{"formula": "Mg5AgZn2", "sg": "Fmmm, No. 69", "case": "neutral vacancy on the Mg sublattice (14-fold site), pure-element reservoirs, 32-atom supercell", "xc": "HSE06", "remark": "doubtful: it includes the strain energy of another functional's geometry", "formation enthalpy [eV]": 1.16}
{"formula": "ScRhNi2B", "sg": "P4/mmm, No. 123", "case": "neutral vacancy on the B sublattice, pure-element reservoirs, 30-atom supercell", "xc": "r²SCAN+rVV10", "remark": "doubtful: it includes the strain energy of another functional's geometry", "formation enthalpy [eV]": -0.62}
{"formula": "Ba3SnS4", "sg": "Pmm2, No. 25", "case": "neutral vacancy on the S sublattice (next to 5 Ba and 1 Sn), pure-element reservoirs, 32-atom supercell", "xc": "r2SCAN", "formation enthalpy [eV]": 3.97}
{"formula": "WMn2", "sg": "Fd-3m, No. 227", "case": "neutral vacancy on the W sublattice, W-rich case, periodic cell with 24 atoms", "xc": "LAK", "remark": "doubtful: it includes the strain energy of another functional's geometry", "formation enthalpy [eV]": 3.31}
{"formula": "BaIr2O6", "sg": "P-31m, No. 162", "case": "neutral O interstitial, pure-element reservoirs, 27-atom supercell", "xc": "PBEsol", "formation enthalpy [eV]": 0.69}
{"formula": "Hf4AuGeN2", "sg": "P-6m2, No. 187", "case": "neutral vacancy on the Ge sublattice, pure-element reservoirs, 32-atom supercell", "xc": "r2SCAN", "remark": "doubtful", "formation enthalpy [eV]": 1.95}
{"formula": "TaPtAl", "sg": "F-43m, No. 216", "case": "neutral vacancy on the Al sublattice, pure-element reservoirs, 24-atom supercell", "xc": "optB86b-vdW", "remark": "doubtful: it includes the strain energy of another functional's geometry", "formation enthalpy [eV]": 4.11}
{"formula": "MgTiNb2O8", "sg": "C2, No. 5", "case": "neutral vacancy on the Nb sublattice (4-fold site), pure-element reservoirs, 24-atom supercell", "xc": "MACE-MPA-0 (machine-learned potential)", "formation enthalpy [eV]": 11.49}
{"formula": "vacancy-ordered double perovskite caesium zirconium chloride", "case": "neutral Zr interstitial, pure-element reservoirs, 36-atom supercell", "xc": "r2SCAN", "formation enthalpy [eV]": 2.30}
{"formula": "InGa3AsSb3", "sg": "Pmm2", "case": "neutral In vacancy, 32-atom cell, from the pure elements", "xc": "r²SCAN+rVV10+SOC", "remark": "doubtful: it includes the strain energy of another functional's geometry", "formation enthalpy [eV]": 2.43}
{"formula": "KCuHfS3", "sg": "Cmcm, No. 63", "case": "neutral Hf antisite on the Cu site, pure-element reservoirs, 36-atom supercell", "xc": "SevenNet-0+D3(BJ) (machine-learned potential)", "formation enthalpy [eV]": -1.22}
{"formula": "MgSe2", "sg": "R-3m", "case": "neutral Mg-on-Se antisite, 24-atom cell, Se-rich", "xc": "PBEsol+D3", "remark": "doubtful: it includes the strain energy of another functional's geometry", "formation enthalpy [eV]": 3.47}
{"formula": "TiMoAlC", "sg": "P63mc, No. 186", "case": "neutral vacancy on the Mo sublattice, pure-element reservoirs, 32-atom supercell", "xc": "vdW-DF3-opt2", "formation enthalpy [eV]": 3.51}
{"formula": "La3Ir4P4", "sg": "Immm, No. 71", "case": "neutral vacancy on the La sublattice (14-fold site), pure-element reservoirs, 33-atom supercell", "xc": "HSE06", "remark": "doubtful: it includes the strain energy of another functional's geometry", "formation enthalpy [eV]": 5.27}
{"formula": "Ga4NP2As", "sg": "Pm, No. 6", "case": "neutral As antisite on the P site (site 2 of 2), pure-element reservoirs, 32-atom supercell", "xc": "SCAN+rVV10", "remark": "doubtful: it includes the strain energy of another functional's geometry", "formation enthalpy [eV]": 0.29}
{"formula": "MgLaScIn", "sg": "F-43m, No. 216", "case": "neutral Sc antisite on the La site, pure-element reservoirs, 32-atom supercell", "xc": "MACE-MPA-0 (machine-learned potential)", "formation enthalpy [eV]": 0.30}
{"formula": "YScIn2N4", "sg": "C2/m, No. 12", "case": "neutral interstitial Cu, pure-element reservoirs, 32-atom supercell", "xc": "HSE06", "remark": "doubtful: it includes the strain energy of another functional's geometry", "formation enthalpy [eV]": 4.97}
{"formula": "AgNO3", "sg": "R-3c", "case": "neutral N vacancy, 30-atom cell, from the pure elements", "xc": "MACE-MPA-0 (machine-learned potential)", "formation enthalpy [eV]": 2.38}
{"formula": "LaAg6Al6", "sg": "C2/m, No. 12", "case": "neutral vacancy on the Al sublattice (site 2 of 2), pure-element reservoirs, 26-atom supercell", "xc": "PBEsol", "formation enthalpy [eV]": 0.78}
{"formula": "Y8InSn5", "sg": "I-4, No. 82", "case": "neutral Y antisite on the Sn site (site 2 of 2), pure-element reservoirs, 28-atom supercell", "xc": "r2SCAN", "formation enthalpy [eV]": 3.66}
{"formula": "Rh2ZnIn2", "sg": "P4/mbm, No. 127", "case": "neutral vacancy on the In sublattice, pure-element reservoirs, 30-atom supercell", "xc": "mBEEF", "remark": "doubtful: it includes the strain energy of another functional's geometry", "formation enthalpy [eV]": 1.83}
{"formula": "Y4GaTeSe2", "sg": "P2/m, No. 10", "case": "neutral vacancy on the Se sublattice (site 2 of 2), pure-element reservoirs, 32-atom supercell", "xc": "PBEsol", "formation enthalpy [eV]": 4.35}
{"formula": "Zr2SnSiTe2", "sg": "P-4m2, No. 115", "case": "neutral vacancy on the Te sublattice, pure-element reservoirs, 24-atom supercell", "xc": "PBEsol", "formation enthalpy [eV]": 3.01}
{"formula": "TaVSi2As2", "sg": "P4mm", "case": "neutral Si vacancy, 24-atom cell, from the pure elements", "xc": "MACE-MPA-0 (machine-learned potential)", "formation enthalpy [eV]": 2.03}